{"compound": "Ti3ZrSi4", "space_group": "Cmc21", "system": "neutral missing silicon atom (v_Si) (site 2 of 3), 32-atom cell", "method": "r²SCAN", "density of states within about 0.4 eV of the Fermi level [states/eV per atom]": 0.488}
{"compound": "TiSSe", "space_group": "P-3m1", "system": "neutral missing selenium atom (v_Se), 24-atom cell", "method": "LDA", "remark": "doubtful", "density of states within about 0.4 eV of the Fermi level [states/eV per atom]": 0.433}